compound  space group  case  functional  remark  isotropic hyperfine parameter a for ⁴⁷Ti [MHz]  anisotropic HFCC b(⁴⁷Ti) in A∥ = A_iso + 2b [MHz]  CQ(⁴⁷Ti) [MHz]  Voronoi atomic spin population ρ [electrons]
anatase TiO₂  I4₁/amd, tetragonal  oxygen–titanium divacancy (V_{O}–V_{Ti}), charge -1, spin 1/2, about Cs symmetry, nucleus: Ti with 6 O at 1.80 to 2.18 Å, 1.98 Å from the atom with the most spin, mean of 2 alike  PBEsol on HSE06 geometries  this charge is never the stable one  3.44  -0.12  -16.3  -0.028